First-principles data

According to TM, AlIrFe₆ (C2/m) has a DOS near E_F (about ±0.4 eV) of 0.718 states/eV per atom, a spin polarisation in the vicinity of the Fermi level of -25.87 % and a maximum atom-resolved spin moment of 2.631 μ_B. At the DFT-r2SCAN level, substitutional lutetium on the yttrium site (11-fold site) in Bi₂GaY₆ (P31m) (1 out of 18) shows a DOS near E_F (about ±0.4 eV) of 1.233 states/eV per atom.